Calculated properties

Co substituting for Hf in ferroelectric orthorhombic HfO2 (best-case growth conditions for incorporation, μ_Co = -1.77 eV and μ_Hf = -9.15 eV with the elemental standard states as zero) was studied in r2SCAN with HSE06 band edges (remark: not checked against measurements), where its formation energy with Fermi level at valence band top (charge +2) equals 0.93 eV, its formation energy with Fermi level at valence band top (charge +1) equals 1.68 eV, its formation energy with Fermi level at valence band top (charge 0) equals 2.74 eV, its formation energy with Fermi level at valence band top (charge -1) equals 4.14 eV, its formation energy with Fermi level at valence band top (charge -2) equals 6.42 eV and its formation energy with Fermi level at valence band top (charge -3) equals 11.51 eV. Within RPBE//r2SCAN+rVV10, the ligand transfer F* + Ga(NMe2)3 → NMe2* + GaF(NMe2)2, which hands NMe2 to a top In atom (originally bonded to 3 O and 3 F) on fluorinated (111)-oriented slab of bixbyite In2O3 with 3.4 × 10¹⁴ fluorine atoms per cm² (1.78 nm² slab cell) (remark: r2SCAN+rVV10 missed its lab check on barriers; a higher saddle may lie on the way) is found to have a transition-state energy (relative to the separated reactants) of 1.86 eV. Antisite P on the In sublattice complexed with antisite P on the In sublattice in zincblende InP (charge -2, C1 symmetry, local vibrational mode: the 4th highest of 10 found about its light atoms) was studied in r²SCAN (remark: further local modes may be missing), where its harmonic wavenumber equals 394 cm-1. Sr substituting for Al in cubic ordered In0.25Al0.75P [P-43m] (chemically ordered alloy) was studied in HSE06 (remark: a charge may not be stable; not checked against measurements), where its highest stable charge equals 1 e. Within r2SCAN+rVV10, perovskite BaTiO3 with 2 Na for Ba and 1 O vacancy in 8 formula units (lowest arrangement found, stress-free, space group Pm) (remark: not checked against measurements) is found to have a calculated band gap of 2.41 eV. Within r²SCAN, Nb_i diffusion in orthorhombic titanium silicide (TiSi) [Pnma] (setting with b shortest and a longest) (remark: not checked against measurements) is found to have an energy of the true interstitial above the lowest form, where it takes a host atom's site of 0.78 eV. Within r²SCAN, an In atom (bonded to 5 O; 2.64 Å from the defect) at interstitial H (charge +1; as a hydroxyl; nearest metals In at 2.6 Å, In at 2.6 Å, Zn at 2.7 Å, Zn at 2.7 Å and In at 3.0 Å) in amorphous multicomponent oxide with In, Ga and Zn cations in a mole ratio of 5:1:6 (remark: such values missed their lab check, which had only other elements; a learned potential made the glass) is found to have a quadrupole coupling C_Q of ¹¹⁵In of -102 MHz and a field-gradient asymmetry η of 0.32. Within HSE06, a Ge vacancy near the interface between SiO2 and relaxed Si0.25Ge0.75(001) (4.7 Å from interface 2 on the Si0.25Ge0.75 side, at a site with 3 Ge and 1 Si nearest neighbours) (remark: one site in one model; one charge is only metastable; includes a wider rearrangement of the stack; not converged with the cell's size; a broken-symmetry spin state; this method missed its lab check) is found to have a vertical level above valence band of Si0.25Ge0.75 (charge -2 to -3) of 1.04 eV, a relaxation energy after the vertical transition (charge -2 to -3) of 0.16 eV, a vertical level above valence band of Si0.25Ge0.75 (charge -3 to -2) of 0.75 eV, a relaxation energy after the vertical transition (charge -3 to -2) of 0.13 eV and a mass-weighted displacement ΔQ between the charge states (-2/-3) of 2.8 amu^½ Å.